First-principles data

At the PBE level, the (110) surface plane of tetrataenite (NiFe) (film thickness 10.5 Å) shows a DOS within ~0.2 eV of EF of 0.799 states/eV per atom and a highest spin moment of any atom of 2.966 Bohr magnetons. At the LDA level, the (100) surface plane of TiGeSi (Fdd2) (film thickness 3.7 Å) shows a DOS within ~0.2 eV of EF of 0.627 states/eV per atom.